BEEF-vdW run on BaSeP2O8 (C2/m, no. 12), -4.5% biaxial (001) strain at constant perpendicular cell length finished: strain energy per atom = 35.07 meV/atom, mean biaxial stress (tension positive) = -8.905 GPa
MACE-MPA-0 (machine-learned potential) run on Al4FeMnMo6C4 (Cm, no. 8), +1.6% [010] uniaxial strain finished: strain energy per atom = 2.154 meV/atom, applied uniaxial stress (σ > 0 for tension) = 3.422 GPa
rev-vdW-DF2 run on ScSb3Se6 (R-3m, no. 166), under biaxial strain of -1% in the (0001) plane finished: strain energy per atom = 1.643 meV/atom, mean biaxial stress (tension positive) = -0.968 GPa
SOGGA run on Zr3TiSe8 (Cmmm), -1.5% uniaxial strain along [010] finished: strain energy per atom = 2.628 meV/atom, applied uniaxial stress (σ > 0 for tension) = -2.254 GPa
Stillinger-Weber (force field) run on hexagonal zinc telluride (P6_3mc, no. 186), under biaxial strain of +3% in the (11-20) plane finished: strain energy per atom = 12.85 meV/atom, mean biaxial stress (tension positive) = 2.434 GPa
MACE-MPA-0 (machine-learned potential) run on SrZnO2 (R-3m), +2% biaxial strain in the (10-10) plane finished: strain energy per atom = 6.090 meV/atom, mean biaxial stress (tension positive) = 2.480 GPa
HSE06 run on Y3CuSe6 (P-1), +1% uniaxial strain along [001] finished: strain energy per atom = 0.501 meV/atom, applied uniaxial stress (σ > 0 for tension) = 0.625 GPa
GFN1-xTB (tight binding) run on Ge3Sn8C (P3m1, no. 156), under biaxial strain of +3% in the (0001) plane (remark: doubtful: it relaxed to a cell whose proportions differ from the given one's by over 8%) finished: strain energy per atom = 13.72 meV/atom, mean biaxial stress (tension positive) = 2.526 GPa
MACE-MPA-0 (machine-learned potential) run on germanium selenide (P6_3/mmc, no. 194), under biaxial strain of -2.4% in the (10-10) plane finished: strain energy per atom = 9.720 meV/atom, mean biaxial stress (tension positive) = -2.824 GPa
MEAM (force field) run on rhodium (Fm-3m, no. 225), under biaxial strain of +1% in the (110) plane finished: strain energy per atom = 4.708 meV/atom, mean biaxial stress (tension positive) = 5.418 GPa
PBEsol run on Al3Ru (P6_3/mmc, no. 194), under biaxial strain of +2% in the (11-20) plane finished: strain energy per atom = 9.690 meV/atom, mean biaxial stress (tension positive) = 4.918 GPa
PBEsol run on post-perovskite ferric oxide (Cmcm, no. 63), -2.4% biaxial (001) strain at constant perpendicular cell length (remark: doubtful) finished: strain energy per atom = 19.41 meV/atom, mean biaxial stress (tension positive) = -15.64 GPa
PBEsol run on Sc4N2Te3 (Pnma, no. 62), +3% uniaxial deformation along [100], cell otherwise fixed finished: strain energy per atom = 6.354 meV/atom, applied uniaxial stress (σ > 0 for tension) = 3.010 GPa
r2SCAN run on A15 Nb3Sn (Pm-3n), +3% biaxial strain in the (001) plane, other dimensions held (remark: doubtful) finished: strain energy per atom = 30.40 meV/atom
r2SCAN run on Ga8As3Sb5 (P3m1, no. 156), shear strain of +0.75% between the [11-20] and [1-100] directions finished: strain energy per atom = 0.184 meV/atom, shear component of the stress tensor = 0.288 GPa
PET-OMat-S (machine-learned potential) run on tungsten tetraboride (Immm, no. 71), shear strain of +1.12% between the [100] and [010] directions finished: strain energy per atom = 0.841 meV/atom, shear component of the stress tensor = 2.761 GPa